Computed values

hybrid DFT (HSE06) gives a neutral vacant titanium site in NaTi2Cl6 in P-31m (periodic cell with 27 atoms) a theoretical energy gap between occupied and unoccupied states of 1.458 eV, a total spin magnetic moment of the cell of 5 μB and a largest local magnetic moment (spin contribution) of 0.909 μB.
hybrid DFT (HSE06) gives Hf3TiNi4Ga2Bi2 in C2 a heat of formation of -0.57 eV per atom.
DFT-PBEsol gives a titanium atom occupying a vanadium lattice site (site 2 of 3) in V2Se3 in Cm (1-in-12 replacement) a D(E) averaged from about 0.4 eV below to about 0.4 eV above E_F of 0.709 states/eV per atom, a total spin magnetic moment of the cell of 0.000 μB and a largest local magnetic moment (spin contribution) of 0.000 μB.
EAM (force field) predicts that WPd3Au in Cm has a K_0 of 158 GPa.
DFT-PBEsol gives V2MoAu(100) in P4/nmm (9.2 Å thick) a D(E) averaged from about 0.2 eV below to about 0.2 eV above E_F of 1.011 states/eV per atom.
r2SCAN-L predicts that Ir3Si2 in P-3m1 (remark: doubtful: it includes the strain energy of another functional's geometry) has a heat of formation of -0.56 eV per atom.
DFT-PBEsol gives a bismuth atom occupying a tin lattice site in Au2AgIn2Sn in P-4m2 (1-in-4 replacement) a D(E) averaged from about 0.4 eV below to about 0.4 eV above E_F of 0.345 states/eV per atom.
M08-HX gives HfGeO4 in P21212 a theoretical maximum gap around the Fermi energy of 8.734 eV and a theoretical energy gap between occupied and unoccupied states of 8.734 eV.